DFT results

## BaMg2As2 (I4/mmm), temperature: 300
Boltzmann equation in PET-MAD, on a structure that the potential relaxed and DFT didn't results
off-diagonal share of the lattice thermal conductivity at 300 K in an MLIP-based BTE calculation: 3 %
relative contribution of four-phonon processes to the scattering of heat-carrying modes at 300 K, from the Boltzmann transport equation with a machine-learned potential: 13 %
κ-weighted median phonon MFP (MLIP, BTE, 300 K): 5.3 nm

## Cs2PdO2 (Immm), temperature: 300
Boltzmann equation in PET-MAD, on a structure that the potential relaxed and DFT didn't results
off-diagonal share of the lattice thermal conductivity at 300 K in an MLIP-based BTE calculation: 3 %
relative contribution of four-phonon processes to the scattering of heat-carrying modes at 300 K, from the Boltzmann transport equation with a machine-learned potential: 17 %
κ-weighted median phonon MFP (MLIP, BTE, 300 K): 7.8 nm

## lanthanum yttriate (LaYO<sub>3</sub>) (R3c, no. 161), temperature: 300
Boltzmann equation in PET-MAD, on a structure that the potential relaxed and DFT didn't results
off-diagonal share of the lattice thermal conductivity at 300 K in an MLIP-based BTE calculation: 4 %
relative contribution of four-phonon processes to the scattering of heat-carrying modes at 300 K, from the Boltzmann transport equation with a machine-learned potential: 4 %
κ-weighted median phonon MFP (MLIP, BTE, 300 K): 80.4 nm

## CrVO4-type indium orthophosphate, temperature: 300
Boltzmann equation in PET-MAD, on a structure that the potential relaxed and DFT didn't results
off-diagonal share of the lattice thermal conductivity at 300 K in an MLIP-based BTE calculation: 2 %
relative contribution of four-phonon processes to the scattering of heat-carrying modes at 300 K, from the Boltzmann transport equation with a machine-learned potential: 8 %
κ-weighted median phonon MFP (MLIP, BTE, 300 K): 34.8 nm

## FeSe2 (Pa-3), temperature: 300
Boltzmann equation in PET-MAD, on a structure that the potential relaxed and DFT didn't results
off-diagonal share of the lattice thermal conductivity at 300 K in an MLIP-based BTE calculation: 2 %
relative contribution of four-phonon processes to the scattering of heat-carrying modes at 300 K, from the Boltzmann transport equation with a machine-learned potential: 5 %
κ-weighted median phonon MFP (MLIP, BTE, 300 K): 40.3 nm